| Compound | Space group | Case | Functional | Remark | Substitutional energy [eV] |
|---|---|---|---|---|---|
| Sr6ZnIn intermetallic | C2/m | Y substituting for Sr (Y_{Sr}) (12-fold site), substituted fraction x = 1/24 | PBEsol | - | 0.90 |
| Ta3Ni intermetallic | Pm-3n | Co substituting for Ni (Co_{Ni}), substituted fraction x = 1/8 | PET-OMat-S (machine-learned potential) | - | 0.02 |
| Ru5NiAl6 | P4/mmm | Fe substituting for Ru (site 3 of 3), 1 in 20 | r2SCAN+rVV10 | - | 0.94 |
| gamma-TaNO | - | Pb substituting for Ta (Pb_{Ta}) (next to 4 N and 2 O), substituted fraction x = 1/16 | r2SCAN+rVV10 | - | 8.62 |
| lithium cadmium aluminum selenide (LiCd2AlSe4) | I-4 | Ga substituting for Al (Ga_{Al}), substituted fraction x = 1/5 | PBEsol | - | 0.70 |
| rock-salt SnSe | Fm-3m | Be substituting for Sn, 1 in 27 | PBEsol | doubtful | 0.75 |
| SiC2N4 | Pn-3m | Mo substituting for Si (Mo_{Si}), substituted fraction x = 1/8 | vdW-DF2 | doubtful: it includes the strain energy of another functional's geometry | 2.61 |
| LaNi2O4 | C2/c | Mg substituting for La, 1 in 4 | r2SCAN | - | 4.02 |
| silver indium zirconium telluride (AgInZrTe3) | P-1 | As substituting for Te (As_{Te}) (3-fold site), substituted fraction x = 1/18 | r2SCAN | - | 0.65 |
| Hf4N5 | I4/m | C substituting for N (4-fold site), 1 in 20 | PBEsol | - | 2.93 |
| calcium palladium silicide (Ca2Pd3Si) | R-3m | Ga substituting for Si (Ga_{Si}), substituted fraction x = 1/4 | r2SCAN+rVV10 | - | 0.06 |
| HfNb4MoN6 | R3 | C substituting for N (site 1 of 2), 1 in 24 | r2SCAN | - | 1.26 |
| Ni3Sb2As2 | P2_1/c | Ag substituting for Ni (Ag_{Ni}) (8-fold site), substituted fraction x = 1/12 | r2SCAN+rVV10 | doubtful: it includes the strain energy of another functional's geometry | 1.67 |
| indium gallium aluminum antimonide (InGa2Al2Sb5) | Cm | Pb substituting for Ga (Pb_{Ga}) (site 1 of 2), substituted fraction x = 1/6 | HSE06 | doubtful: it includes the strain energy of another functional's geometry | 1.43 |
| bismuth tin arsenide (Bi2Sn3As6) | Cm | Al substituting for Sn (Al_{Sn}) (site 1 of 3), substituted fraction x = 1/9 | HSE06 | - | -0.32 |
| iron silicide (Fe2Si) | P-3m1 | Cu substituting for Fe (Cu_{Fe}) (next to 3 Fe and 5 Si), substituted fraction x = 1/24 | PET-OMat-S (machine-learned potential) | - | 0.98 |
| VMo7 | P4/mmm | Fe substituting for Mo (site 2 of 4), 1 in 28 | PBEsol | - | 0.76 |
| Sb2SeTe2 | P-1 | Br substituting for Se (Br_{Se}) (6-fold site), substituted fraction x = 1/6 | r2SCAN+D3(BJ) | - | 0.03 |
| C15 Cr2Ti | - | Hf substituting for Ti (Hf_{Ti}), substituted fraction x = 1/8 | LAK | doubtful: it includes the strain energy of another functional's geometry | 0.15 |
| La2InBi5 | Cmmm | Sn substituting for In, 1 in 4 | r2SCAN+SOC | doubtful: it includes the strain energy of another functional's geometry | 0.21 |
| Cd3SSe2 | P3m1 | Ga substituting for Cd (site 3 of 6), 1 in 18 | PET-OMat-S (machine-learned potential) | - | 0.37 |
| trirutile Ta2MgO6 | - | Ru substituting for Ta (Ru_{Ta}), substituted fraction x = 1/8 | PET-OMat-S (machine-learned potential) | - | 7.39 |
| zirconium titanium molybdenum carbide (Zr2TiMoC4) | R3m | Ge substituting for C (Ge_{C}) (next to 3 Mo and 3 Zr), substituted fraction x = 1/16 | HSE06 | doubtful: the cell, or its vacuum, may be too small for this result | 1.69 |
| MoWS2Te2 | Pm | P substituting for Te (P_{Te}) (site 2 of 4), substituted fraction x = 1/8 | HSE06 | doubtful: it includes the strain energy of another functional's geometry | 0.74 |